{"formula": "NaBiSi2O6", "sg": "C2/c", "xc": "r2SCAN shifted to the HSE06 gap+SOC", "onset of direct absorption at 1 per μm [eV]": 4.65, "calculated onset above band gap [eV]": 0.00, "onset of direct absorption at 10 per μm [eV]": 4.97, "direct absorption at 589 nm [per μm]": 0.00, "efficiency of an ideal solar cell 0.5 μm thick by direct absorption [%]": 0.0}
{"formula": "Zr₂O(AsO₄)₂", "sg": "#64", "xc": "r2SCAN shifted to the HSE06 gap", "onset of direct absorption at 1 per μm [eV]": 6.35, "calculated onset above band gap [eV]": 0.15, "onset of direct absorption at 10 per μm [eV]": 6.64, "direct absorption at 589 nm [per μm]": 0.00, "efficiency of an ideal solar cell 0.5 μm thick by direct absorption [%]": 0.0}
{"formula": "C20H16Br2CuN8S2", "sg": "P-1", "xc": "r2SCAN+rVV10 shifted to the HSE06 gap", "onset of direct absorption at 1 per μm [eV]": 2.88, "calculated onset above band gap [eV]": 0.04, "onset of direct absorption at 10 per μm [eV]": 4.12, "direct absorption at 589 nm [per μm]": 0.00, "efficiency of an ideal solar cell 0.5 μm thick by direct absorption [%]": 3.9}
{"formula": "potassium sodium manganese bromide KNaMnBr₄", "sg": "#11", "xc": "r2SCAN+U+rVV10 shifted to the HSE06 gap", "onset of direct absorption at 1 per μm [eV]": 4.80, "calculated onset above band gap [eV]": 0.16, "onset of direct absorption at 10 per μm [eV]": 5.68, "direct absorption at 589 nm [per μm]": 0.00, "efficiency of an ideal solar cell 0.5 μm thick by direct absorption [%]": 0.0}
{"formula": "beta-germanium(IV) nitride", "sg": "#176", "xc": "r2SCAN shifted to the HSE06 gap", "onset of direct absorption at 1 per μm [eV]": 4.06, "calculated onset above band gap [eV]": 0.36, "onset of direct absorption at 10 per μm [eV]": 5.30, "direct absorption at 589 nm [per μm]": 0.00, "efficiency of an ideal solar cell 0.5 μm thick by direct absorption [%]": 0.0}
{"formula": "BaP₆N₁₂H₄", "sg": "#42", "xc": "r2SCAN shifted to the HSE06 gap", "onset of direct absorption at 1 per μm [eV]": 6.14, "calculated onset above band gap [eV]": 0.37, "onset of direct absorption at 10 per μm [eV]": 6.59, "direct absorption at 589 nm [per μm]": 0.00, "efficiency of an ideal solar cell 0.5 μm thick by direct absorption [%]": 0.0}
{"formula": "(C₂H₆OS)(CH₂Cl₂)", "sg": "#2", "xc": "r2SCAN+rVV10 shifted to the HSE06 gap", "onset of direct absorption at 1 per μm [eV]": 5.60, "calculated onset above band gap [eV]": 0.36, "onset of direct absorption at 10 per μm [eV]": 6.69, "direct absorption at 589 nm [per μm]": 0.00, "efficiency of an ideal solar cell 0.5 μm thick by direct absorption [%]": 0.0}
{"formula": "rubidium strontium ruthenium oxide Rb₃Sr₂RuO₆", "sg": "#12", "xc": "r2SCAN shifted to the HSE06 gap", "onset of direct absorption at 1 per μm [eV]": 3.12, "calculated onset above band gap [eV]": 0.08, "onset of direct absorption at 10 per μm [eV]": 3.21, "direct absorption at 589 nm [per μm]": 0.00, "efficiency of an ideal solar cell 0.5 μm thick by direct absorption [%]": 2.3}